Simulation summary

Q: What does DFT-LDA give for Ba3SiSe4O (space group R3m)?
A: The cell volume per atom is 28.8 Å^3/atom.

Task: estimate the DFT (PBEsol) result for cubic ordered Al0.75In0.25Se (space group No. 221) (uniaxially strained by +1.6% along [110], zero transverse strain).
Answer: lowest zone-center optical phonon frequency (negative if imaginary) 54.06 cm^-1

Q: What does DFT (r2SCAN) give for BaBi2O4 (space group Cmcm) (remark: without LO-TO splitting)?
A: The highest optical phonon frequency at Γ is 515 cm^-1.

Task: estimate the WC result for tetragonal Al4Nb2Sc (space group No. 139).
Answer: E_form -0.40 eV/atom